Computed values

Calculations on MgLaCu2 [P63/mmc] with r2SCAN yield an electronic DOS in a window of about ±0.2 eV centered on the Fermi energy of 0.713 states/eV per atom.
With optB86b-vdW, we obtain for the (110) surface of FeCo2Pt [P4mm] (7.4 Å film) an electronic DOS in a window of about ±0.2 eV centered on the Fermi energy of 1.106 states/eV per atom, a spin polarisation of the electronic states near the Fermi level of -57.12 % and a largest local magnetic moment (spin contribution) of 2.891 μB.
With r2SCAN, we obtain for a (0001) slab of Co3V (about 14 Å thick) (remark: doubtful) an electronic DOS in a window of about ±0.2 eV centered on the Fermi energy of 0.610 states/eV per atom, a spin polarisation of the electronic states near the Fermi level of -78.97 % and a largest local magnetic moment (spin contribution) of 1.647 μB.
Calculations on Sc2Ru3Al [Cmmm] with rev-vdW-DF2 yield an electronic DOS in a window of about ±0.2 eV centered on the Fermi energy of 0.842 states/eV per atom.
With r2SCAN, we obtain for monoclinic Al2Ni(1 0 0) surface [C2/m] (6.4 Å film) (remark: doubtful) an electronic DOS in a window of about ±0.2 eV centered on the Fermi energy of 0.465 states/eV per atom.
With mBEEF, we obtain for cubic AgAuScY [F-43m] an electronic DOS in a window of about ±0.2 eV centered on the Fermi energy of 0.622 states/eV per atom and a mean Fermi speed of 4.910 10⁵ m/s.
With r²SCAN+SOC, we obtain for the (11-20) surface of BaRh2In [R-3m] (4.6 Å film) an electronic DOS in a window of about ±0.2 eV centered on the Fermi energy of 0.973 states/eV per atom.
With PBEsol, we obtain for tetragonal Au4PtSc5(1 1 0) surface [P4/mmm] (4.7 Å film) (remark: doubtful) an electronic DOS in a window of about ±0.2 eV centered on the Fermi energy of 0.956 states/eV per atom.
Calculations on tetragonal InPt2U2(1 0 0) surface [P42/mnm] (14.8 Å film) with PBEsol yield an electronic DOS in a window of about ±0.2 eV centered on the Fermi energy of 2.045 states/eV per atom and a largest local magnetic moment (spin contribution) of 2.050 μB.
With r2SCAN, we obtain for monoclinic Rh7Nb3(1 0 0) surface [C2/m] (13.7 Å film) an electronic DOS in a window of about ±0.2 eV centered on the Fermi energy of 0.686 states/eV per atom.
Calculations on the (100) surface of TaNb3C2 [Pmn21] (7.7 Å film) with PBEsol yield an electronic DOS in a window of about ±0.2 eV centered on the Fermi energy of 0.690 states/eV per atom.
Calculations on NbNi3 [P63/mmc] with LDA yield an electronic DOS in a window of about ±0.2 eV centered on the Fermi energy of 0.574 states/eV per atom.
With HSE06, we obtain for monoclinic CuAg2Co2(0 0 1) surface [C2/m] (11.0 Å film) an electronic DOS in a window of about ±0.2 eV centered on the Fermi energy of 0.254 states/eV per atom, a spin polarisation of the electronic states near the Fermi level of -17.70 % and a largest local magnetic moment (spin contribution) of 2.042 μB.
Calculations on a (11-20) film of PdAgSn2 (about 10 Å thick) with BEEF-vdW yield an electronic DOS in a window of about ±0.2 eV centered on the Fermi energy of 0.431 states/eV per atom.
Calculations on the (100) surface of HfMn4As2 [P42/mnm] (10.4 Å film) with rev-vdW-DF2 (remark: doubtful) yield an electronic DOS in a window of about ±0.2 eV centered on the Fermi energy of 0.857 states/eV per atom, a spin polarisation of the electronic states near the Fermi level of -10.83 % and a largest local magnetic moment (spin contribution) of 3.334 μB.
With HSE06, we obtain for tetragonal Cu2NiMn(1 0 0) surface [I-4m2] (5.4 Å film) (remark: doubtful) an electronic DOS in a window of about ±0.2 eV centered on the Fermi energy of 0.252 states/eV per atom and a spin polarisation of the electronic states near the Fermi level of -12.67 %.
Calculations on tetragonal BiMg8 [I4/mmm] with OFR2 yield an electronic DOS in a window of about ±0.2 eV centered on the Fermi energy of 0.408 states/eV per atom.
With HSE06, we obtain for the (110) surface of RhNi3Al4 [P4/mmm] (6.1 Å film) an electronic DOS in a window of about ±0.2 eV centered on the Fermi energy of 0.365 states/eV per atom.
With PBEsol, we obtain for orthorhombic Pt2MgCa2(1 0 0) surface [Immm] (4.3 Å film) (remark: doubtful) an electronic DOS in a window of about ±0.2 eV centered on the Fermi energy of 0.490 states/eV per atom.
Calculations on orthorhombic Cu5Ni(0 1 0) surface [Amm2] (6.3 Å film) with PBEsol yield an electronic DOS in a window of about ±0.2 eV centered on the Fermi energy of 0.456 states/eV per atom.
With HSE06, we obtain for trigonal In2CuNi2(11-20) surface [P3m1] (6.3 Å film) an electronic DOS in a window of about ±0.2 eV centered on the Fermi energy of 0.449 states/eV per atom.
With r2SCAN, we obtain for monoclinic Ti3C2O(0 1 0) surface [C2/m] (13.6 Å film) an electronic DOS in a window of about ±0.2 eV centered on the Fermi energy of 0.397 states/eV per atom.
Calculations on a 2D slab of monoclinic V2Se3 [C2/m] (1 layer) with r2SCAN (remark: doubtful: the average over energy may be far from the value at the Fermi level itself, and can even change the other way) yield an electronic DOS in a window of about ±0.2 eV centered on the Fermi energy of 0.361 states/eV per atom.
With PBEsol, we obtain for rhombohedral Ag3Mg4Ge(11-20) surface [R-3m] (4.7 Å film) an electronic DOS in a window of about ±0.2 eV centered on the Fermi energy of 0.413 states/eV per atom.
Calculations on the (110) surface of Ta5Mo4Ni [P4/mmm] (6.8 Å film) with PBEsol yield an electronic DOS in a window of about ±0.2 eV centered on the Fermi energy of 1.046 states/eV per atom.
With PBEsol, we obtain for the (110) surface of CaScSe2 [P4/mmm] (11.2 Å film) (remark: doubtful) an electronic DOS in a window of about ±0.2 eV centered on the Fermi energy of 0.420 states/eV per atom.
With r2SCAN, we obtain for a (100) film of TiCoPtGa (about 10 Å thick, with Pb for the outermost Ga) an electronic DOS in a window of about ±0.2 eV centered on the Fermi energy of 0.774 states/eV per atom.
With r2SCAN, we obtain for YbZn2As2 [P-3m1] (remark: 4f levels left out) an electronic DOS in a window of about ±0.2 eV centered on the Fermi energy of 1.429 states/eV per atom.
Calculations on a 2D slab of tetragonal Nb2Te [P4/nmm] (1 layer) with r²SCAN+D3(BJ) yield an electronic DOS in a window of about ±0.2 eV centered on the Fermi energy of 0.689 states/eV per atom.
Calculations on cubic BiCuCa [F-43m] with optB88-vdW yield an electronic DOS in a window of about ±0.2 eV centered on the Fermi energy of 0.072 states/eV per atom.
With HSE06, we obtain for cubic CuAu3(3 1 1) surface [Pm-3m] (6.0 Å film) (remark: doubtful) an electronic DOS in a window of about ±0.2 eV centered on the Fermi energy of 0.286 states/eV per atom.
With HSE06, we obtain for tetragonal Al5Rh4Ta [P4/mmm] an electronic DOS in a window of about ±0.2 eV centered on the Fermi energy of 0.234 states/eV per atom.